Simulation summary

Task: estimate the HSE06 result for tetragonal Mo5Cu (space group P4/mmm) (remark: doubtful: it includes the strain energy of another functional's geometry).
Answer: formation energy per atom 0.23 eV per atom

Task: estimate the r2SCAN result for trigonal NbSi4C5 (space group P3m1).
Answer: formation energy per atom -0.16 eV per atom

Task: estimate the PBEsol result for MgYGaSn (space group Pmmm).
Answer: formation energy per atom -0.54 eV per atom

Task: estimate the PBEsol result for Sc3Au2Rh (space group P4/mmm).
Answer: formation energy per atom -0.87 eV per atom

Task: estimate the HSE06 result for RuAl5 (space group P-62m).
Answer: formation energy per atom -0.37 eV per atom

Task: estimate the PBEsol result for Cd7Se3Te4 (space group R3m).
Answer: formation energy per atom -0.44 eV per atom

Task: estimate the HSE06 result for Hf3TiRh2 (space group P4/mmm).
Answer: formation energy per atom -0.67 eV per atom

Task: estimate the MS-PBEl result for TiRh2Li (space group P4/mmm).
Answer: formation energy per atom -0.65 eV per atom

Task: estimate the optB88-vdW result for Rb2Li2SnO4 (space group C2/m).
Answer: formation energy per atom -1.95 eV per atom

Task: estimate the rev-vdW-DF2 result for tetragonal ordered Zn0.5Cd0.5SnSb2 (space group I-4).
Answer: formation energy per atom -0.01 eV per atom

Task: estimate the OFR2 result for orthorhombic CaIr2C2 (space group Fddd).
Answer: formation energy per atom 0.06 eV per atom

Q: What does PBEsol give for tetragonal AlPtNiZn (space group I-4m2)?
A: The formation energy per atom is -0.65 eV per atom.

Q: What does r2SCAN give for tetragonal Pd5AgSe (space group P4/mmm)?
A: The formation energy per atom is -0.15 eV per atom.

Q: What does r2SCAN give for YIn2GaN4 (space group Pm)?
A: The formation energy per atom is -0.59 eV per atom.

Task: estimate the r2SCAN result for monoclinic MgZn5Te2Se4 (space group Cm).
Answer: formation energy per atom -0.80 eV per atom

Task: estimate the rev-vdW-DF2 result for monoclinic ordered Hf0.25Zr0.25Ti0.5Ge0.5Si1.5 (space group C2) (remark: doubtful: it includes the strain energy of another functional's geometry).
Answer: formation energy per atom -0.50 eV per atom

Task: estimate the HSE06 result for tetragonal MgNbRh2 (space group P4/mmm) (remark: doubtful: it includes the strain energy of another functional's geometry).
Answer: formation energy per atom -0.63 eV per atom

Q: What does MS1 give for monoclinic Rb2BaSn2Te4 (space group C2/m)?
A: The formation energy per atom is -0.95 eV per atom.

Q: What does PBEsol give for monoclinic Ba2ZnO2BrCl (space group Cm)?
A: The formation energy per atom is -2.29 eV per atom.

Q: What does PET-OMat-S (machine-learned potential) give for tetragonal W8Al3C (space group P422)?
A: The formation energy per atom is 0.28 eV per atom.

Q: What does SG4 give for MoPdGa (space group P-6m2)?
A: The formation energy per atom is -0.13 eV per atom.

Q: What does PBEsol give for tetragonal ordered Hf0.5Zr0.5WGe (space group I4mm)?
A: The formation energy per atom is -0.49 eV per atom.

Task: estimate the HSE06 result for rhombohedral Ti6GaN (space group R-3) (remark: doubtful: it includes the strain energy of another functional's geometry).
Answer: formation energy per atom -0.66 eV per atom

Q: What does MACE-MPA-0+D3(BJ) (machine-learned potential) give for tetragonal ordered In0.8Al0.2P (space group I-4m2)?
A: The formation energy per atom is -0.25 eV per atom.